Simulation summary

Au6CaGe2 (P4/mmm), palladium-on-gold substitution (Pd_{Au}) (12-fold site), 1 in 24
functional: r²SCAN
unit cell dimension a: 4.450 Å
c-axis length: 8.671 Å
average distance from the dopant site to its 12 nearest neighbors: 2.954 Å
relative change in mean atomic volume: -0.640 %

Pb2AcNaS4 (100) (I4/mmm), 14.8 Å film
functional: HSEsol
ionization potential: 4.67 eV

Mg3Cd5S6Se2 (Cm), neutral S vacancy (site 3 of 6), 32-atom cell
functional: HSE06
calculated largest gap near EF: 2.313 eV
calculated energy of the lowest unoccupied state relative to the highest occupied state: 2.313 eV

InSc2N3 (010) (C2/c), 9.6 Å film
functional: r²SCAN
electron affinity χ: 3.57 eV

Mo2Ge3 (C2/m), neutral Mo interstitial, 30-atom cell
functional: r²SCAN
maximum host-atom displacement: 1.758 Å

PdNa2H4 (101) (I4/mmm), 12.3 Å film
functional: HSE06
calculated minimum direct energy gap: 3.735 eV

AlAu5Mg4 (P4/mmm), neutral gold vacancy (V_{Au}) (site 1 of 3), 40-atom cell, from the pure elements
functional: BEEF-vdW
remark: doubtful: it includes the strain energy of another functional's geometry
ΔEf: 1.14 eV

CuNiYSi2 (100) (I-4m2), 11.8 Å film
functional: HSE06
calculated VBM–CBM gap: 0.00 eV

In3As2Sb (Cmc21), (110) surface, 8.6 Å film
functional: HSE06
calculated VBM–CBM gap: 1.60 eV

Fe2Sr2OSe2F2 (100) (I4/mmm), 8.0 Å film
functional: PBEsol
electron work function: 3.46 eV

Zr5Te4 (I4/m), yttrium-on-zirconium substitution (Y_{Zr}) (12-fold site), 1 in 15
functional: MACE-MPA-0 (machine-learned potential)
ΔE_sub: 0.54 eV

Ti2Pt2Cu2InAl (P-4m2), W substituting for Ti (14-fold site), 1 in 8
functional: LDA
remark: doubtful: it includes the strain energy of another functional's geometry
ΔE_sub: 2.47 eV

ZrScLuO5 (Cmc21), neutral scandium vacancy (V_{Sc}), 32-atom cell
functional: r²SCAN
average outward breathing displacement of the defect's nearest neighbours: 0.205 Å
maximum host-atom displacement: 0.358 Å

ScPt2Si2 (P4/nmm), Zr substituting for Sc, 1 in 8
functional: r²SCAN
ΔE_sub: 0.24 eV

AlBP2 (Pmn21), zinc-on-aluminum substitution (Zn_{Al}), 1 in 8
functional: PBEsol
remark: doubtful
total spin magnetic moment of the cell: 0.201 μB
maximum site-projected spin moment: 0.015 μB

GeSi3C (11-20) (R-3m), 7.2 Å film
functional: r²SCAN
electron work function: 4.86 eV